Simulation summary

orthorhombic Mo3GeSi5 (010) surface (Imm2, #44), 19.3 Å thick layer; PBEsol; density of electronic states g(E) within roughly 0.2 eV on either side of the Fermi level: 0.342 states/eV per atom
half-Heusler YbPtSb; r²SCAN (remark: doubtful); density of electronic states g(E) within roughly 0.4 eV on either side of the Fermi level: 5.527 states/eV per atom
rhombohedral RuCoNi2 (11-20) surface (R-3m, #166), 7.6 Å thick layer; r²SCAN; density of electronic states g(E) within roughly 0.2 eV on either side of the Fermi level: 1.204 states/eV per atom; spin polarization ratio near the Fermi energy: -30.58 %; highest spin moment of any atom: 2.073 μB
tetragonal Nb2Te (P4/nmm, #129); HSE06+D3(BJ); density of electronic states g(E) within roughly 0.2 eV on either side of the Fermi level: 0.608 states/eV per atom
orthorhombic BaCu3O4 (Cmmm, #65), Li_{Cu} (site 1 of 2), doped with 8.33% lithium; r²SCAN; net spin magnetic moment per cell: 4 μB; highest spin moment of any atom: 0.538 μB
In9GaSn2 (P4/mmm), neutral Ga-on-In antisite (site 3 of 4), 24-atom cell, from the pure elements; SCAN+rVV10 (remark: doubtful: it includes the strain energy of another functional's geometry); formation enthalpy: 0.19 eV
monoclinic K2HgCl4 (001) surface (C2/m, #12), 20.6 Å thick layer; HSEsol; calculated minimum direct band gap: 4.041 eV
monoclinic ordered Li2PbSn0.5Ge0.5S2Se2 (P2, #3); PET-OMat-S (machine-learned potential) (remark: doubtful: the cell and its end members may not have kept one structure); energy of mixing ΔE_mix (reference states: Li2PbSnS2Se2 and Li2PbGeS2Se2, both in space group P2): 2.955 meV atom⁻¹
Fr4TlBr5 (I4); PET-MAD-S 1.6 (machine-learned potential) (remark: without LO-TO splitting); highest optical phonon frequency at Γ: 82 cm-1
trigonal BiSb5Te9 (P3m1, #156); LDA; calculated E_gap (HOMO-LUMO): 0.113 eV
tetragonal CoNiCu (100) surface (P4/nmm, #129), 3.7 Å thick layer; PBEsol; net magnetic moment μ: 0.80 μB per atom
tetragonal V3FePt12 (P4/mmm, #123); PBEsol; heat of formation: -0.39 eV atom⁻¹
monoclinic Tl2Cu2ZrS4 (C2/m, #12); vdW-DF3-opt2; calculated band gap: 0.35 eV
tetragonal Ba2SnBi2 (100) surface (P4/mbm, #127), 21.0 Å thick layer; r²SCAN (remark: doubtful: the reference from which the result counts may be unsound); surface energy σ: 0.27 J/m2
tetragonal GaSn2Sb (110) surface (I-42d, #122), 9.0 Å thick layer; r²SCAN (remark: doubtful); density of electronic states g(E) within roughly 0.2 eV on either side of the Fermi level: 0.138 states/eV per atom
tetragonal ordered Ba0.5Sr0.5InAlTe4 (P422, #89); PBEsol; heat of formation: -0.79 eV atom⁻¹
tetragonal RbLiZnSe2 (I-4m2, #119); HSE06; calculated band gap: 2.88 eV
monoclinic TaSn3S4Se4 (Pm, #6); r²SCAN; density of electronic states g(E) within roughly 0.4 eV on either side of the Fermi level: 0.215 states/eV per atom
rhombohedral MnS2 (R-3m, #166), two-dimensional crystal, 4-layer-thick film; PBEsol+DMFT; long-time d-shell moment in the paramagnet (maximum over sites): 2.954 μB; maximum instantaneous local moment of a d shell: 3.217 μB
YGa2AlN4 (Pmm2); r2SCAN+D3(BJ)-ATM; calculated largest gap near EF: 2.033 eV; calculated E_gap (HOMO-LUMO): 2.033 eV
orthorhombic SrSc2TiO6 (Pmn21, #31), H_{i} (q = 0), supercell size: 40 atoms; DD-r2SCANH (remark: doubtful); calculated largest gap near EF: 2.972 eV
orthorhombic TaRuB (Pmma, #51), Va_{B} (q = 0) (9-fold site), 36-atom supercell, referenced to the pure elements; SOGGA11 (remark: doubtful: it includes the strain energy of another functional's geometry); formation enthalpy: 1.05 eV
tetragonal Zn2PBr (I-42d, #122), P_{Br} (q = 0), 32-atom supercell, referenced to the pure elements; PBEsol; formation enthalpy: 2.77 eV
tetragonal CsCdCl2Br (P4/mmm, #123); HISS; calculated largest gap near EF: 3.190 eV; calculated E_gap (HOMO-LUMO): 3.190 eV